compound, case, theory, remark, result
an isolated pair of neutral Mn and Ba atoms, "lowest electronic state found, relative to the separate atoms", scalar-relativistic ωB97M-V, not checked against measurements, interaction energy ΔE_int at 0.7 Å 657.4 eV; interaction energy ΔE_int at 0.8 Å 405.5 eV; interaction energy ΔE_int at 0.9 Å 249.1 eV; interaction energy ΔE_int at 1 Å 153.8 eV; interaction energy ΔE_int at 1.1 Å 97.75 eV; interaction energy ΔE_int at 1.2 Å 63.62 eV
isolated neutral Ca–Ir atom pair, "lowest state found, referenced to the free atoms", scalar-relativistic ωB97M-V, "not checked against measurements; lacks spin-orbit coupling, which matters here", interaction energy ΔE_int at 1 Å 139.0 eV; interaction energy ΔE_int at 1.1 Å 85.55 eV; interaction energy ΔE_int at 1.2 Å 52.39 eV; interaction energy ΔE_int at 1.3 Å 31.39 eV; interaction energy ΔE_int at 1.4 Å 18.11 eV; interaction energy ΔE_int at 1.5 Å 9.865 eV
isolated neutral Ar–Ge atom pair, "lowest state found, referenced to the free atoms", scalar-relativistic r2SCAN, not checked against measurements, interaction energy ΔE_int at 1.1 Å 67.12 eV; interaction energy ΔE_int at 1.2 Å 44.93 eV; interaction energy ΔE_int at 1.3 Å 29.97 eV; interaction energy ΔE_int at 1.4 Å 19.99 eV; interaction energy ΔE_int at 1.5 Å 13.36 eV; interaction energy ΔE_int at 1.6 Å 8.956 eV
isolated neutral Na–Ru atom pair, "lowest state found, referenced to the free atoms", scalar-relativistic Hartree-Fock, not checked against measurements, interaction energy ΔE_int at 0.5 Å 958.5 eV; interaction energy ΔE_int at 0.6 Å 527.2 eV; interaction energy ΔE_int at 0.7 Å 313.9 eV; interaction energy ΔE_int at 0.8 Å 198.5 eV; interaction energy ΔE_int at 0.9 Å 130.3 eV; interaction energy ΔE_int at 1 Å 86.54 eV
isolated neutral Ca–Rb atom pair, "lowest state found, referenced to the free atoms", scalar-relativistic LDA, not checked against measurements, interaction energy ΔE_int at 0.25 Å 8022.7 eV; interaction energy ΔE_int at 0.3 Å 5251.6 eV; interaction energy ΔE_int at 0.35 Å 3649.4 eV; interaction energy ΔE_int at 0.4 Å 2584.3 eV; interaction energy ΔE_int at 0.45 Å 1824.5 eV; interaction energy ΔE_int at 0.5 Å 1326.9 eV
isolated neutral Na–Os atom pair, "lowest state found, referenced to the free atoms", scalar-relativistic Hartree-Fock, "not checked against measurements; lacks spin-orbit coupling, which matters here", interaction energy ΔE_int at 1.5 Å 13.99 eV; interaction energy ΔE_int at 1.6 Å 9.780 eV; interaction energy ΔE_int at 1.8 Å 4.893 eV; interaction energy ΔE_int at 2 Å 2.523 eV; interaction energy ΔE_int at 2.2 Å 1.307 eV; interaction energy ΔE_int at 2.4 Å 0.694 eV
isolated neutral Br–Rb atom pair, "lowest state found, referenced to the free atoms", scalar-relativistic CCSD(T), not checked against measurements, interaction energy ΔE_int at 0.6 Å 1139.8 eV; interaction energy ΔE_int at 0.7 Å 651.6 eV; interaction energy ΔE_int at 0.8 Å 402.9 eV; interaction energy ΔE_int at 0.9 Å 263.8 eV; interaction energy ΔE_int at 1 Å 178.3 eV; interaction energy ΔE_int at 1.1 Å 121.7 eV
isolated neutral B–Sr atom pair, "lowest state found, referenced to the free atoms", scalar-relativistic Hartree-Fock, not checked against measurements, interaction energy ΔE_int at 0.125 Å 8978.8 eV; interaction energy ΔE_int at 0.15 Å 6480.6 eV; interaction energy ΔE_int at 0.2 Å 3750.5 eV; interaction energy ΔE_int at 0.25 Å 2424.7 eV; interaction energy ΔE_int at 0.3 Å 1672.9 eV; interaction energy ΔE_int at 0.35 Å 1169.9 eV
isolated neutral Ag–Sb atom pair, "lowest state found, referenced to the free atoms", scalar-relativistic Hartree-Fock, not checked against measurements, interaction energy ΔE_int at 0.35 Å 9052.5 eV; interaction energy ΔE_int at 0.4 Å 6269.6 eV; interaction energy ΔE_int at 0.45 Å 4548.9 eV; interaction energy ΔE_int at 0.5 Å 3394.4 eV; interaction energy ΔE_int at 0.6 Å 1938.6 eV; interaction energy ΔE_int at 0.7 Å 1121.4 eV
an isolated pair of neutral Si and Sr atoms, "lowest electronic state found, relative to the separate atoms", scalar-relativistic ωB97M-V, not checked against measurements, interaction energy ΔE_int at 1.8 Å 5.064 eV; interaction energy ΔE_int at 2 Å 2.379 eV; interaction energy ΔE_int at 2.2 Å 1.024 eV; interaction energy ΔE_int at 2.4 Å -0.137 eV; interaction energy ΔE_int at 2.6 Å -0.883 eV
isolated neutral V–Bi atom pair, "lowest state found, referenced to the free atoms", scalar-relativistic ωB97M-V, "not checked against measurements; lacks spin-orbit coupling, which matters here", interaction energy ΔE_int at 1 Å 199.0 eV; interaction energy ΔE_int at 1.1 Å 133.6 eV; interaction energy ΔE_int at 1.2 Å 90.48 eV; interaction energy ΔE_int at 1.3 Å 60.16 eV; interaction energy ΔE_int at 1.4 Å 40.02 eV; interaction energy ΔE_int at 1.5 Å 26.49 eV
an isolated pair of neutral Ca and Rh atoms, "lowest electronic state found, relative to the separate atoms", scalar-relativistic Hartree-Fock, not checked against measurements, interaction energy ΔE_int at 0.6 Å 911.2 eV; interaction energy ΔE_int at 0.7 Å 535.5 eV; interaction energy ΔE_int at 0.8 Å 310.8 eV; interaction energy ΔE_int at 0.9 Å 185.6 eV; interaction energy ΔE_int at 1 Å 114.4 eV; interaction energy ΔE_int at 1.1 Å 72.16 eV
isolated neutral H–Ag atom pair, "lowest state found, referenced to the free atoms", scalar-relativistic r2SCAN, not checked against measurements, interaction energy ΔE_int at 0.05 Å 8839.0 eV; interaction energy ΔE_int at 0.07 Å 5521.0 eV; interaction energy ΔE_int at 0.1 Å 3213.0 eV; interaction energy ΔE_int at 0.125 Å 2219.1 eV; interaction energy ΔE_int at 0.15 Å 1610.0 eV; interaction energy ΔE_int at 0.2 Å 947.6 eV
isolated neutral Ga–Hg atom pair, "lowest state found, referenced to the free atoms", scalar-relativistic Hartree-Fock, not checked against measurements, interaction energy ΔE_int at 1.4 Å 35.99 eV; interaction energy ΔE_int at 1.5 Å 23.85 eV; interaction energy ΔE_int at 1.6 Å 15.91 eV; interaction energy ΔE_int at 1.8 Å 7.202 eV; interaction energy ΔE_int at 2 Å 3.351 eV; interaction energy ΔE_int at 2.2 Å 1.604 eV
an isolated pair of neutral Ge and Ag atoms, "lowest electronic state found, relative to the separate atoms", scalar-relativistic CCSD(T), not checked against measurements, interaction energy ΔE_int at 1.4 Å 24.96 eV; interaction energy ΔE_int at 1.5 Å 15.19 eV; interaction energy ΔE_int at 1.6 Å 8.899 eV; interaction energy ΔE_int at 1.8 Å 2.259 eV; interaction energy ΔE_int at 2 Å -0.458 eV; interaction energy ΔE_int at 2.2 Å -1.471 eV
isolated neutral Zn–Sr atom pair, "lowest state found, referenced to the free atoms", scalar-relativistic MP2, not checked against measurements, interaction energy ΔE_int at 3.5 Å -0.001 eV